{"compound": "pristine TiN(100)", "system": "Mo(CO)6 adsorbed on a full inhibitor layer of thiophene (bound by thiophene → C4H3S* + ½ H2; 3.9 per nm²), less one molecule per cell,, cell footprint 1.78 nm²", "method": "r²SCAN+rVV10", "shortest oxygen–titanium distance, from the molecule to the surface [angstrom]": 2.29, "height of the precursor Mo atom above the topmost heavy atom of the undisturbed layer [angstrom]": -0.1, "Bader net charge of the adsorbate [e]": -0.14}
{"compound": "bare (0001) face of ruthenium", "system": "reaction Ru(tmm)(CO)3 → C7H5O3Ru* + H* (by C-H scission; Ru(tmm)(CO)3 = tricarbonyl(trimethylenemethane)ruthenium) at a full inhibitor layer of CF3C2H4SH (bound by CF3C2H4SH → C3H4SF3* + ½ H2; 5.7 per nm²), cell footprint 1.57 nm²", "method": "r²SCAN+rVV10", "remark": "not checked against measurements; a surface atom is drawn up, over an unknown barrier; from a constrained structure, not a true saddle", "TS energy relative to separated reactants [eV]": 7.04, "ΔE‡ (from the adsorbed state) [eV]": 7.35, "transition-state destabilization by the inhibitor (positive if raised), inhibited minus uninhibited surface at their respective best sites [eV]": 10.67}
{"compound": "a-SiO₂ with a surface OH coverage of 4.1 per nm²", "system": "reaction O-H* + Ru(EtCp)2 → O-Ru(EtCp)* + EtCpH (Ru(EtCp)2 = bis(ethylcyclopentadienyl)ruthenium) at a full inhibitor layer of benzoic acid (bound by PhCOOH + OH* → C7H5O2* + H2O; 3.4 per nm²), less one molecule per cell,, cell footprint 1.45 nm²", "method": "optB88-vdW//r²SCAN+rVV10", "remark": "not checked against measurements; one patch of a glass that a learned potential made; the slab has a lower form", "TS energy relative to separated reactants [eV]": 2.14, "ΔE‡ (from the adsorbed state) [eV]": 3.74, "ΔE, separated reactants → adsorbed products [eV]": 1.47, "reaction energy from the separated reactants to the separated products [eV]": 2.02}
{"compound": "surface-chlorinated (1̄11)-oriented monoclinic HfO₂ carrying 2.3 terminally bound and 6.9 bridge-bonded Cl per nm²", "system": "reaction Cl* + Hf(OtBu)4 → OtBu* + HfCl(OtBu)3 (Hf(OtBu)4 = tetrakis(tert-butoxo)hafnium), cell footprint 1.31 nm²", "method": "r²SCAN+rVV10", "remark": "crowded by its periodic images; includes the strain of a crowded layer", "Hf–Cl separation at the saddle point for the bond that forms [angstrom]": 2.58, "O–Hf separation at the saddle point for the bond that forms [angstrom]": 2.04, "dTS(Hf–O) of the bond cleaved in the reaction [angstrom]": 2.90, "dTS(Cl–Hf) of the bond cleaved in the reaction [angstrom]": 2.73, "TS imaginary frequency (lower bound) [1/cm]": 29, "ΔZPE‡ relative to the separated reactants [eV]": 0.13}
{"compound": "bare (100) face of copper", "system": "reaction Ru(EtCp)2 → C14H17Ru* + H* (by C-H scission; Ru(EtCp)2 = bis(ethylcyclopentadienyl)ruthenium) at a full inhibitor layer of aniline (bound by aniline → C6H6N* + ½ H2; 3.9 per nm²), less one molecule per cell,, cell footprint 1.01 nm²", "method": "rev-vdW-DF2//r²SCAN+rVV10", "remark": "not checked against measurements; the inhibitors move aside, over an unknown barrier", "TS energy relative to separated reactants [eV]": 0.75, "transition-state destabilization by the inhibitor (positive if raised), inhibited minus uninhibited surface at their respective best sites [eV]": 0.47, "ΔE, separated reactants → adsorbed products [eV]": 0.10}
{"compound": "bare (110) face of tungsten", "system": "reaction C4H11Si* → C4H9* + H2Si* at a full inhibitor layer of butylsilane (bound by SiH3(nBu) → SiC4H11* + ½ H2; 4.7 per nm²), cell footprint 1.48 nm²", "method": "optB88-vdW//r²SCAN+rVV10", "remark": "r2SCAN+rVV10 missed its lab check on layers' densities and losses; the products may lie far above their lowest places", "energy change of reaction, with the products still adsorbed [eV]": 1.59}